Computed values

orthorhombic MgHg$_{4}$SeTe$_{4}$ [Imm2, #44], at a pressure of 2 GPa
functional: LC-ωPBE
calculated VBM–CBM gap: 4.8 eV

monoclinic GaAlSSe$_{2}$ [Cc, #9], (001) in-plane biaxial strain of -3%
functional: DFT-PBEsol
calculated VBM–CBM gap: 2.0 eV

hexagonal NaGeSb [P6$_{3}$mc, #186], +2% biaxial strain parallel to (0001), zero out-of-plane strain
functional: optB88-vdW
calculated VBM–CBM gap: 0.0 eV

cubic CaLaCdCu [F-43m, #216]
functional: DFT-HSE06
calculated VBM–CBM gap: 0.0 eV

tetragonal PdCuBiO [P4/nmm, #129]
functional: MS-PBEl
calculated VBM–CBM gap: 0.0 eV

tetragonal AlB$_{2}$N$_{3}$ [I-4m2, #119], (110) in-plane biaxial strain of +0.75%
functional: HSE12
calculated VBM–CBM gap: 4.8 eV

hexagonal CsGdO$_{2}$ [P6$_{3}$/mmc, #194]
functional: WC
calculated VBM–CBM gap: 2.3 eV

trigonal ZrSSe [P3m1, #156], at a pressure of 3 GPa
functional: HSE06+D3(BJ)
calculated VBM–CBM gap: 1.0 eV
experiment: ZrSSe (P-3m1): band gap = 1.46 eV (single crystal, n-type, approximate)